Simulation summary

(101)-oriented alpha-cristobalite SiO<sub>2</sub> with 4.9 Q3 Si-OH surface sites per nm², band of the symmetric C-H stretch of CH3 bonded to N (6 modes per cell) at the reacting site after the step O-H* + HfCp(NMe2)3 → O-Hf(NMe2)3* + CpH, 1.6 nm² cell | PBEsol (remark: not checked against measurements; the product may have lower forms; rough, from few k-points) | infrared intensity (per cell, summed over both in-plane directions): 510 km/mol
(2×1) reconstruction of clean Si(001), band of the bend of GeH bonded to three Si (2 modes per cell) at the reacting site after the step H2O(g) → OH* + H* (at the two atoms of one dimer (bare Si and bare Ge)), 2.4 nm² cell | PBEsol (remark: not checked against measurements; the product may have lower forms; rough, from few k-points) | infrared intensity (per cell, summed over both in-plane directions): 800 km/mol